DFT results

| crystal | system | theory | mean bond length ⟨r⟩ of the stretching bonds [Å] |
|---|---|---|---|
| α-cristobalite SiO2(101) with 4.9 single silanols per nm² | band of the antisymmetric Si-O stretch of O bonded to two Si (one mode per cell) at the reacting site before the step O-SiMe3* + HfCl4 → O-HfCl3* + SiMe3Cl (earlier: SiMe3(NMe2) binds at O-H and loses NMe2 as HNMe2), 1.6 nm² cell | rev-vdW-DF2 | 1.640 |